Simulation summary

We ran r2SCAN meta-GGA on a (110) film of gallium bismuthide (around 11 angstroms thick, outermost bismuth swapped out for arsenic) (remark: doubtful) and found that its density of states within about 0.2 eV of the Fermi level is 0.042 states/eV per atom.
We ran DFT (PBE) on GaB2As3(100) (space group Imm2) (thickness t = 3.6 Å) and found that its ionization energy is 5.3 eV.